Calculated properties

ReLaSi2 (space group Cmcm) by SOGGA -> mean atomic volume 19 Å³ per atom